DFT results

crystal; symmetry; case; method; remark; result
Sc2HfS4; Cmmm, No. 65; -; MACE-MPA-0 (machine-learned potential); without LO-TO splitting; highest zone-center phonon 328 cm⁻¹
Ti2Ni2Cu2InAl; P-4m2; -; PBEsol; -; "lowest optical phonon at the zone centre (negative if imaginary) 63.09 cm⁻¹; resistivity from phonons at 300 K (in the basal plane) 34.73 μΩ cm; resistivity from phonons at 300 K (along c) 39.74 μΩ cm; electron-phonon coupling constant λ 0.273; electrons' mean free path at 300 K 5.265 nm"
cubic perovskite CsHgF3; Pm-3m; -; PBEsol+D3(BJ); doubtful; hole mass (harmonic mean over directions) 0.767 m_e
Ca3TaN3; Cmcm, No. 63; -; r2SCAN; -; "lowest optical phonon at the zone centre (negative if imaginary) 32.84 cm⁻¹; mean lattice thermal conductivity at 300 K 5.822 W/(m K); mean lattice thermal conductivity at 300 K with a single isotope of each element 5.845 W/(m K)"
Zr3Nb2MoN6; P3m1, No. 156; -; PBEsol; -; bulk modulus 299 GPa
TiHfNbC3; Imm2, No. 44; -; AM05; -; density of states within about 0.2 eV of the Fermi level 0.279 states/eV per atom
Li2BaP2; I4/mmm; -; PET-MAD-S 1.6 (machine-learned potential); -; "shear modulus (Hill average) 42.28 GPa; Young's modulus (Hill average) 97.07 GPa; elastic constant C11 108.6 GPa; elastic constant C12 28.94 GPa; elastic constant C13 18.86 GPa; elastic constant C33 73.05 GPa"
RuCu7; Fm-3m, No. 225; -; PBEsol; -; "lowest optical phonon at the zone centre (negative if imaginary) 102.4 cm⁻¹; electron-phonon coupling constant λ 0.199; electrons' mean free path at 300 K 8.979 nm"
Mn8CN; Fm-3m, No. 225; -; SevenNet-l3i5 (machine-learned potential); -; volume 10.9 Å³ per atom
In5GaP4Sb2; C222; +1% uniaxial strain along [010], other dimensions held; PBEsol; without LO-TO splitting; highest zone-center phonon 317 cm⁻¹
B5N2P2As; Imm2, No. 44; -; r2SCAN; -; volume 9.5 Å³ per atom
CdZnHg2Se3Te; Cm, No. 8; -; r2SCANh; -; volume 28.9 Å³ per atom
MgNi2Ga; P4/mmm; on the lattice of MgPd2Ga; r2SCAN; -; magnetic moment 0.12 μB per atom
ScInSe2; P63/mmc; +2% biaxial strain in the (0001) plane; B1WC; -; "calculated smallest direct gap 1.497 eV; energy relative to the unstrained cell 4.916 meV/atom; mean in-plane stress, positive in tension 1.739 GPa"
BaSb2O6; P4/mmm, No. 123; -; MACE-MPA-0 (machine-learned potential); without LO-TO splitting; highest zone-center phonon 897 cm⁻¹
TaNbAs2P2; P-1, No. 2; -; PBEsol; -; bulk modulus 154 GPa